DFT results

With GGA-PBE, we obtain for MgHg2Se2S [Cmc21] a net spin moment of 0.0 μB/atom.

With r²SCAN, we obtain for SmMo2Si2C [P4/mmm] (remark: 4f moments left out) a net spin moment of 0.0 μB/atom.

With r²SCAN, we obtain for VZnB [Cmcm] (remark: the magnetic order is undecided) a net spin moment of 0.1 μB/atom.

Calculations on WB [Pnma] with r²SCAN yield a net spin moment of 0.0 μB/atom.

Calculations on Li₂UO₄ (lithium uranate) [C2/m, monoclinic] with r²SCAN yield a net spin moment of 0.0 μB/atom.

Calculations on KRbSe₂Te [P2₁/c, monoclinic] with r²SCAN yield a net spin moment of 0.0 μB/atom.

Calculations on SnV₃ [Cmcm, orthorhombic] with r²SCAN yield a net spin moment of 0.0 μB/atom.

Calculations on Cs₃Se₈Zr₄ [R3̄m, rhombohedral] with r²SCAN+rVV10 yield a net spin moment of 0.0 μB/atom.